Computed values

r2SCAN+rVV10 gives a (2 1 0)-oriented surface of cubic LiMg6AlO8 (space group Fm-3m, cubic) a surface energy γ of 1.97 J/m2.
DFT-PBEsol predicts that the (011) surface of Ta2NbNi2RuB4 (space group Pmm2) (no spin) has a surface energy γ of 3.33 J/m2.
r2SCAN+rVV10 predicts that the (100) surface of ZnGa2Te2Se2 (space group C2) has a surface energy γ of 0.56 J/m2.
DFT-r2SCAN gives the (11-20) surface of PtBe4Al (space group P63mc) a surface energy γ of 1.56 J/m2.
r2SCAN+rVV10 gives a (1 1 0)-oriented surface of cubic Li8Cu3ZnGe4 (space group P-43m, cubic) a surface energy γ of 1.10 J/m2.
DFT-r2SCAN gives a (2 0 1)-oriented surface of trirutile ZnSb2O6 a surface energy γ of 1.41 J/m2.
DFT-r2SCAN gives the (110) surface of AgMg2GaS4 (space group I-42m) a surface energy γ of 0.59 J/m2.
DFT-r2SCAN predicts that a (-1 2 2)-oriented surface of triclinic Cu2ZnGaAlSe5 (space group P1, triclinic) has a surface energy γ of 0.49 J/m2.
r2SCAN+rVV10 predicts that a (1 0 1)-oriented surface of tetragonal AgZn2GaTe4 (space group I-42m, tetragonal) has a surface energy γ of 0.51 J/m2.
r2SCAN+rVV10 gives a (11-23)-oriented surface of rhombohedral Sr4Ga8Ge15 (space group R3, rhombohedral) (remark: may be polar) a surface energy γ of 0.95 J/m2.
DFT-r2SCAN predicts that a (1 0 0)-oriented surface of cubic Mg3Rh4Al (space group Im-3m, cubic) has a surface energy γ of 2.04 J/m2.
DFT-r2SCAN predicts that a (0 1 3)-oriented surface of orthorhombic ordered HgAs1.5P0.5 (space group P2_12_12_1, orthorhombic) (remark: may be polar) has a surface energy γ of 0.40 J/m2.
r2SCAN+rVV10 gives a (10-17)-oriented surface of rhombohedral Li4PbTe3 (space group R-3m, rhombohedral) a surface energy γ of 0.40 J/m2.
DFT-r2SCAN gives a (1 1 0)-oriented surface of monoclinic NaFeS2 (space group C2/c, monoclinic) a surface energy γ of 0.19 J/m2.
r2SCAN+rVV10 gives the (001) surface of Zn4In2As3I5 (space group Cmm2) a surface energy γ of 0.12 J/m2.
DFT-PBEsol gives a (1 1 0)-oriented surface of orthorhombic LuMgHf2N4 (space group Imma, orthorhombic) a surface energy γ of 1.44 J/m2.